Simulation summary

| Crystal | Space group | Case | experimental value | Method | Remark | Result |
|---|---|---|---|---|---|---|
| La-Fe-Zn compound LaFeZn₂ | No. 123 | - | - | RPBE | not the ground state; doubtful | density of states within about 0.2 eV of the Fermi energy 1.049 states/eV per atom |
| WP | I41md | +2% uniaxial strain along [100] | - | DFT-PBE | - | density of states within about 0.2 eV of the Fermi energy 0.519 states/eV per atom; ⟨vF⟩ 4.895 10⁵ m/s |
| strontium ruthenium tin oxide Sr₂RuSnO₆ | No. 123 | - | - | DFT-PBE | not the ground state; doubtful | density of states within about 0.2 eV of the Fermi energy 0.300 states/eV per atom |
| manganese nickel oxide Mn₃NiO | No. 123 | - | - | DFT-PBEsol | - | density of states within about 0.2 eV of the Fermi energy 1.173 states/eV per atom; spin polarization P close to the Fermi level 33.32 %; maximum spin magnetic moment on a single atom 3.258 Bohr magnetons |
| InBNAs | No. 25 | - | - | DFT (LDA) | - | density of states within about 0.2 eV of the Fermi energy 0.286 states/eV per atom; ⟨vF⟩ 6.416 10⁵ m/s |
| ReSSe | - | sheet | - | DFT-PBEsol | - | density of states within about 0.2 eV of the Fermi energy 0.297 states/eV per atom |
| platinum palladium germanide PtPdGe | No. 189 | - | - | PW91 | - | density of states within about 0.2 eV of the Fermi energy 0.240 states/eV per atom |
| hafnium zirconium titanium nitride HfZrTiN₃ | No. 156 | +3% biaxial strain in the (0001) plane, other dimensions held | - | DFT-PBEsol | doubtful: the k-mesh, or the interpolation on it, may be too coarse | density of states within about 0.2 eV of the Fermi energy 0.370 states/eV per atom |
| Nb | - | - | melting point 2470 °C (rounded to nearest 10 C) | DFT-PBEsol | - | density of states within about 0.2 eV of the Fermi energy 1.488 states/eV per atom; ⟨vF⟩ 5.719 10⁵ m/s; melting temperature 2614 K |
| W2NbCN2 | Pm | - | - | DFT-PBE | - | density of states within about 0.2 eV of the Fermi energy 0.356 states/eV per atom |
| zirconium telluride ZrTe₂ | - | freestanding sheet, -0.5% uniaxial strain along a shortest lattice vector | - | DFT-PBEsol | - | density of states within about 0.2 eV of the Fermi energy 0.314 states/eV per atom; strain energy per atom 0.068 meV/atom; σ2D (uniaxial, tensile positive) -0.218 N/m |
| ordered Si₀.₅Ge₀.₅ | No. 194 | - | - | DFT-PBEsol | - | density of states within about 0.2 eV of the Fermi energy 0.367 states/eV per atom; ⟨vF⟩ 11.03 10⁵ m/s; G_Hill 29.07 GPa; polycrystalline Young's modulus (Hill) 77.94 GPa; total energy with respect to the Imm2 structure 266.7 meV/atom; isotropic Poisson ratio (VRH) 0.341 |
| Lu-Mn-Co compound LuMnCo | No. 74 | - | - | DFT-PBEsol | not the ground state | density of states within about 0.2 eV of the Fermi energy 0.965 states/eV per atom; spin polarization P close to the Fermi level 4.49 %; maximum spin magnetic moment on a single atom 0.986 Bohr magnetons |
| cobalt platinum nickel silicide CoPtNi₂Si₄ | No. 6 | - | - | TPSS | - | density of states within about 0.2 eV of the Fermi energy 0.283 states/eV per atom |
| Fe-Co-Mn-Ni compound FeCoMnNi | No. 47 | - | - | PW91 | - | density of states within about 0.2 eV of the Fermi energy 1.323 states/eV per atom; ⟨vF⟩ 2.577 10⁵ m/s; spin polarization P close to the Fermi level 36.58 %; maximum spin magnetic moment on a single atom 1.818 Bohr magnetons |
| PtNiGe2 | Pmc21 | - | - | DFT-PBEsol | - | density of states within about 0.2 eV of the Fermi energy 0.307 states/eV per atom |